We ran PBE0-D3(BJ)/SMD//B3LYP-D4 on F⁻-induced Ge–O bond scission in the SiGe model cluster GeH(SiH₃)₂-OH in water (1 M etchant, 3 more waters treated explicitly, associative channel) (remark: this method missed its lab check; rough, as its top isn't a saddle) and found that its ΔG‡ at 25 °C (maximum rise in G from the reactants or any prior minimum) is 89.9 kJ/mol and its log10 of the Eyring rate constant per bond (s⁻¹) at 25 °C and 1 M etchant is -3.0.
We ran LC-ωPBE-D3(BJ)/SMD//B3LYP-D4 on the aqueous cleavage of the Si-N bond of Si(OSiH3)(NH2)2-NHSiH3 (a cluster model of silicon oxynitride) by F⁻ with NH4⁺ (3 further explicit waters, etchant at 1 mol/L, its parts already together, associative path) (remark: this method missed its lab check; probably overstates the barrier, as another protonated group would leave first; ωB97M-V's Si-N barriers are far below those from measured etch rates) and found that its maximum Gibbs energy rise from the reactants or any on- or off-path minimum to a later transition state at 25 °C is 51.0 kJ/mol and its common logarithm of the transition-state theory (TST) rate per bond per second with 1 molar pre-associated etchant at 25 °C is 3.9.
When silicon oxidation by aqueous H₂O₂ in the cluster approximation (Si-Si bond of Si(SiH₃)(OH)₂-SiH₃) (pathway other than the lowest located, oxidation via two or more elementary steps, 6 additional waters treated explicitly, 1 molar etchant) is calculated with PBE0-D3(BJ)/SMD//B3LYP-D4 (remark: this method missed its lab check), the ΔG‡ at 25 °C (maximum rise in G from the reactants or any prior minimum) is 80.9 kJ/mol.
We ran r2SCAN-D4/SMD//B3LYP-D4 on the cleavage of the Sn–O bond in the tin-oxo resist model cluster Sn(CH₃)(OH)₂-OSn(OH)₂CH₃ by aqueous HCl (pathway with the new ligand coordinating to the metal first, 3 additional explicit waters, preformed etchant complex at 1 mol/L) (remark: this method missed its lab check; the vibrations don't confirm a saddle; the metal has fewer neighbors than in many solids, so may react far more easily than its film; the metal may hold too few waters; ωB97M-V's barriers on metals are below measured ones; forms with a further bridge, which can be much lower, were left out) and found that its ΔG‡ at 25 °C (maximum rise in G from the reactants or any prior minimum) is 19.2 kJ/mol and its common logarithm of the transition-state theory (TST) rate per bond per second with 1 molar pre-associated etchant at 25 °C is 9.4.